crystal	space group	system	theory	remark	E_f [eV]
Ra2LuMoO6	Fm-3m	V_Lu^{0}, relative to the pure elements, supercell of 40 atoms	r2SCAN+SOC	-	5.13
TiSi3O8	Pmmm	V_O^{0} (site 4 of 4), relative to the pure elements, supercell of 36 atoms	MACE-MPA-0 (machine-learned potential)	-	4.87
HfPt3Se5Te3	P3m1	V_Te^{0} (site 2 of 3), relative to the pure elements, supercell of 36 atoms	r2SCAN+D3(BJ)	-	3.14
Sr4GeSeI2	P2/m	neutral Se vacancy, 32-atom cell, from the pure elements	DFT (PBEsol)	-	4.39
Ga3N2P	I-4m2	V_Ga^{0} (next to 4 N), relative to the pure elements, supercell of 30 atoms	PET-MAD-S 1.6 (machine-learned potential)	-	4.88
AuAl	P4/nmm	V_Al^{0}, 32-atom cell, Al-rich growth conditions	r2SCAN meta-GGA	-	0.48
La3VAlS7	P63	Vac_La^{0}, relative to the pure elements, supercell of 24 atoms	DFT (PBEsol)	not the ground state	6.08
Hf4NbCN4	Cm	Nb_Hf^{0} (site 4 of 4), relative to the pure elements, supercell of 30 atoms	SevenNet-0 (machine-learned potential)	-	1.43
ordered Hg0.25Zn0.75S0.75Se0.25	R3m	Hg_S^{0} (site 3 of 3), relative to the pure elements, supercell of 32 atoms	DFT (PBEsol)	-	2.74
Hf5TiN6	P2/m	V_Hf^{0} (site 2 of 3), relative to the pure elements, supercell of 24 atoms	DFT (PBEsol)	-	2.42
indium(III) arsenate (InAsO4)	Cmcm	V_In^{0}, relative to the pure elements, supercell of 36 atoms	MACE-MPA-0 (machine-learned potential)	-	8.61
Hf2TiC3	P-3m1	V_Hf^{0} (site 2 of 2), relative to the pure elements, supercell of 48 atoms	r2SCAN meta-GGA	doubtful: the cell's symmetry or starting geometry may have kept it from a lower structure	10.01
Ni5GeS2	I4/mmm	neutral Ni-on-Ge antisite, 32-atom cell, from the pure elements	r2SCAN meta-GGA	doubtful: it includes the strain energy of another functional's geometry	1.40
Ni3AuSb8	R-3	Ni_Sb^{0} (next to 3 Ni and 1 Sb), relative to the pure elements, supercell of 48 atoms	BEEF-vdW	doubtful: it includes the strain energy of another functional's geometry	1.66
SnTiNb2S8	-	V_S^{0} (site 7 of 8) in a sheet, relative to the pure elements, supercell of 36 atoms	PET-MAD-S 1.6 (machine-learned potential)	-	1.72
IrPt2S6	C2/m	neutral Pt vacancy, 27-atom cell, from the pure elements	vdW-DF-cx	doubtful: it includes the strain energy of another functional's geometry	2.96